Computed values

cubic SrVO3 (Pm-3m) was studied in HSE06 (remark: doubtful), where its largest spin moment on one atom equals 0.868 μB.